DFT results

formula; symmetry; case; method; remark; result; expt.
CuGa2AsSe2; I-4m2, No. 119; temperature: 300; Boltzmann equation in r2SCAN; -; "isotropic average of the lattice thermal conductivity tensor at 300 K (Boltzmann transport, r2SCAN meta-GGA) 9.58 W/m-K; smallest principal value of the lattice thermal conductivity tensor at 300 K from the Boltzmann transport equation with r²SCAN 7.21 W/m-K; ratio of maximum to minimum directional lattice thermal conductivity at 300 K from the Boltzmann transport equation with the r2SCAN functional 1.49; mean relative phonon linewidth at 300 K (r2SCAN) 1.5 %"; -
huntite-type YAl3(BO3)4; -; temperature: 300, grain: 20; Boltzmann equation in r2SCAN; -; "isotropic average of the lattice thermal conductivity tensor at 300 K (Boltzmann transport, r2SCAN meta-GGA) 10.58 W/m-K; smallest principal value of the lattice thermal conductivity tensor at 300 K from the Boltzmann transport equation with r²SCAN 10.26 W/m-K; ratio of maximum to minimum directional lattice thermal conductivity at 300 K from the Boltzmann transport equation with the r2SCAN functional 1.10; mean phonon Γ/ω at 300 K (r2SCAN BTE) 1.01 %; coherence fraction κC/(κP + κC) at 300 K from r2SCAN BTE calculations 5.66 %; r²SCAN κl,avg at T = 300 K and grain size d = 20 nm 5.09 W/m-K"; thermal conductivity = 11.591 W/(m K) (single crystal, along c)
Sc2GaS; Cmcm, No. 63; temperature: 300, grain: 1; Boltzmann equation in r2SCAN+rVV10; "without scattering by electrons; metallic, and in good metals electrons carry most of the heat; the lattice part leaves out scattering by electrons, so may be too high"; "isotropic average of the lattice thermal conductivity tensor at 300 K (Boltzmann transport, r2SCAN meta-GGA) 12.50 W/m-K; smallest principal value of the lattice thermal conductivity tensor at 300 K from the Boltzmann transport equation with r²SCAN 8.22 W/m-K; ratio of maximum to minimum directional lattice thermal conductivity at 300 K from the Boltzmann transport equation with the r2SCAN functional 1.90; average lattice thermal conductivity at 300 K for a grain size of 1 nm (BTE, r2SCAN) 0.782 W/m-K"; -
CsSn2(AsO4)3; R-3, No. 148; temperature: 300; Boltzmann equation in r2SCAN; -; "isotropic average of the lattice thermal conductivity tensor at 300 K (Boltzmann transport, r2SCAN meta-GGA) 1.83 W/m-K; mean phonon Γ/ω at 300 K (r2SCAN BTE) 2.80 %; coherence fraction κC/(κP + κC) at 300 K from r2SCAN BTE calculations 25.00 %"; -
ZrTeS; P-3m1, No. 164; temperature: 300; Boltzmann equation in r2SCAN+rVV10; "without scattering by electrons; metallic, and in good metals electrons carry most of the heat; the lattice part leaves out scattering by electrons, so may be too high"; "isotropic average of the lattice thermal conductivity tensor at 300 K (Boltzmann transport, r2SCAN meta-GGA) 7.47 W/m-K; smallest principal value of the lattice thermal conductivity tensor at 300 K from the Boltzmann transport equation with r²SCAN 0.99 W/m-K; κL,max/κL,min (r2SCAN+vdW, 300 K) 10.8"; -
BiMoO4; P21/c, No. 14; temperature: 300; Boltzmann equation in r2SCAN; without scattering by spins; "isotropic average of the lattice thermal conductivity tensor at 300 K (Boltzmann transport, r2SCAN meta-GGA) 2.71 W/m-K; minimum over directions of the r2SCAN lattice thermal conductivity (LTC) at 300 K 2.05 W/m-K; κL,max/κL,min (r2SCAN, 300 K) 1.57"; -
Cu2InAlSe4; I-4, No. 82; temperature: 300, grain: 20; Boltzmann equation in r2SCAN+rVV10; -; "isotropic average of the lattice thermal conductivity tensor at 300 K (Boltzmann transport, r2SCAN meta-GGA) 5.40 W/m-K; smallest principal value of the lattice thermal conductivity tensor at 300 K from the Boltzmann transport equation with r²SCAN 5.38 W/m-K; ratio of maximum to minimum directional lattice thermal conductivity at 300 K from the Boltzmann transport equation with the r2SCAN functional 1.01; mean phonon Γ/ω at 300 K (r2SCAN BTE) 2.11 %; coherence fraction κC/(κP + κC) at 300 K from r2SCAN BTE calculations 1.95 %; average κ_lat (r2SCAN+vdW, 300 K, grain size 20 nm) 1.244 W/m-K"; -
CuGeAsTe; Pca21, No. 29; temperature: 300; Boltzmann equation in r2SCAN; without scattering by electrons; "isotropic average of the lattice thermal conductivity tensor at 300 K (Boltzmann transport, r2SCAN meta-GGA) 7.14 W/m-K; minimum over directions of the r2SCAN lattice thermal conductivity (LTC) at 300 K 6.90 W/m-K; ratio of maximum to minimum directional lattice thermal conductivity at 300 K from the Boltzmann transport equation with the r2SCAN functional 1.07"; -
ScGeTe4; P-1; temperature: 300; Boltzmann equation in r2SCAN+D4; -; "isotropic average of the lattice thermal conductivity tensor at 300 K (Boltzmann transport, r2SCAN meta-GGA) 0.93 W/m-K; minimum over directions of the lattice thermal conductivity (LTC) at 300 K using r²SCAN with a dispersion correction 0.467 W/m-K; ratio of maximum to minimum directional lattice thermal conductivity at 300 K from the Boltzmann transport equation with the r2SCAN functional 3.01; mode-averaged phonon linewidth normalized by frequency at 300 K in r2SCAN with van der Waals corrections 2.4 %; coherence fraction κC/(κP + κC) at 300 K from r2SCAN BTE calculations 8.28 %"; -
ScAsS; Pnma, No. 62; temperature: 300; Boltzmann equation in r2SCAN; -; "isotropic average of the lattice thermal conductivity tensor at 300 K (Boltzmann transport, r2SCAN meta-GGA) 4.58 W/m-K; minimum over directions of the r2SCAN lattice thermal conductivity (LTC) at 300 K 1.95 W/m-K; κL,max/κL,min (r2SCAN, 300 K) 3.96; mean relative phonon linewidth at 300 K (r2SCAN) 1.2 %; coherence fraction κC/(κP + κC) at 300 K from r2SCAN BTE calculations 3.89 %"; -
BaMg2S3; C2/m, No. 12; temperature: 300, grain: 20; Boltzmann equation in r2SCAN; -; "isotropic average of the lattice thermal conductivity tensor at 300 K (Boltzmann transport, r2SCAN meta-GGA) 2.31 W/m-K; smallest principal value of the lattice thermal conductivity tensor at 300 K from the Boltzmann transport equation with r²SCAN 1.69 W/m-K; ratio of maximum to minimum directional lattice thermal conductivity at 300 K from the Boltzmann transport equation with the r2SCAN functional 1.79; mean phonon Γ/ω at 300 K (r2SCAN BTE) 3.17 %; coherence fraction κC/(κP + κC) at 300 K from r2SCAN BTE calculations 16.06 %; r²SCAN κl,avg at T = 300 K and grain size d = 20 nm 1.36 W/m-K"; -
ZnIn2SnP4; I-4; temperature: 300; Boltzmann equation in r2SCAN+rVV10; -; "isotropic average of the lattice thermal conductivity tensor at 300 K (Boltzmann transport, r2SCAN meta-GGA) 40.75 W/m-K; smallest principal value of the lattice thermal conductivity tensor at 300 K from the Boltzmann transport equation with r²SCAN 39.20 W/m-K; ratio of maximum to minimum directional lattice thermal conductivity at 300 K from the Boltzmann transport equation with the r2SCAN functional 1.06; mean phonon Γ/ω at 300 K (r2SCAN BTE) 0.33 %; coherence fraction κC/(κP + κC) at 300 K from r2SCAN BTE calculations 0.13 %"; -